RhScCa2O6 [P21/c, no. 14]
functional: DFT-r2SCAN
shear modulus: 80 GPa
Young's modulus of elasticity: 206 GPa